Simulation summary

monoclinic FeIn31S32Te16 (Cm, no. 8); r2SCAN+rVV10; B_0: 20 GPa
full-Heusler Fe2SiTi, neutral vacancy on the Fe sublattice (VFe); DFT-r2SCAN; net magnetic moment of the vacancy supercell relative to the pristine supercell: 0.00 μB